SiHOC(CH3)(CHC(CH3)(O)) adsorbed on Ru(10-11); rev-vdW-DF2 (remark: some starts fell apart, so it may be short-lived); d_min(O–Ru), adsorbate O to surface Ru 2.13 Å; d_min(C–Ru), adsorbate C to surface Ru 2.10 Å; d_min(Si–Ru), adsorbate Si to surface Ru 2.35 Å; maximum C–C bond distance in the adsorbate 1.51 Å; maximum C–O bond distance in the adsorbate 1.40 Å; oxygen–silicon bond length in the adsorbate 1.70 Å